Formula, Symmetry, System, Theory, Work function [eV]
Ti2FeNiSb2(10-11) surface, #160, "Ti-terminated, with Sb and Fe beneath", r2SCAN, 3.4